Simulation summary

| Formula | Space group | Case | Method | Remark | Result | measured |
|---|---|---|---|---|---|---|
| ordered InP0.25As0.25Sb0.5 | Pmm2 | - | HSE06 | - | calculated VBM–CBM gap 0.36 eV | - |
| BeHg2ZnTe4 | R3m | (10-10) plane strained biaxially by +2.4%, remaining dimensions unchanged | PBEsol | doubtful: the gap is so narrow that the bands may be crossed or inverted | calculated direct gap E_g,dir 0.074 eV | - |
| AgNaSn2Cl6 | R3 | - | PET-MAD-S 1.6 (machine-learned potential) | - | shear modulus (VRH average) 2.83 GPa; modulus of elasticity (Hill average) 7.74 GPa; elastic constant C11 18.59 GPa; elastic constant C12 13.58 GPa; elastic constant C13 5.04 GPa; elastic constant C33 10.71 GPa | - |
| ordered Ga0.8Al0.2As0.6Sb0.4 | R3m | (10-10) in-plane biaxial strain of +1.2% | r2SCAN | - | lattice parameter c 51.30 angstrom; mass density 5.022 g/cc; average nearest-neighbor distance 2.516 angstrom; smallest first-neighbour distance of antimony 2.591 angstrom; d_max from Sb to its first coordination shell 2.678 angstrom; out-of-plane strain ε_⊥ for the (10-10) orientation -0.683 % | - |
| inverse perovskite Sr3SnO | - | under uniaxial strain of -1.6% in the [001] direction | PBEsol | without LO-TO splitting | highest optical phonon frequency at Γ 276 1/cm | - |
| CsTlTeSe4 | Cm | - | RPA@r2SCAN | - | E_f -0.49 eV/atom | - |
| SrAuIn2Ge | I4mm | - | r2SCAN+SOC | - | density of states N(E) averaged over approximately E_F ± 0.2 eV 0.238 states/eV per atom | - |
| Sc2CdO4 | R3m | - | RPA@r2SCAN | - | E_f -2.99 eV/atom | - |
| Ga2O3 | Pbcn | - | r2SCAN+rVV10 | - | calculated VBM–CBM gap 3.29 eV | Ga2O3 (γ, defect spinel): band gap = 5.0 eV |
| NbMo3Al4 | Pm | - | PBEsol | without LO-TO splitting | highest optical phonon frequency at Γ 371 1/cm | - |
| TaRuO4 | Cmmm | - | r2SCAN | without LO-TO splitting | highest optical phonon frequency at Γ 763 1/cm | - |
| Sr2MgI6 | C2/m | - | PBEsol | doubtful: it includes the strain energy of another functional's geometry | E_f -1.66 eV/atom | - |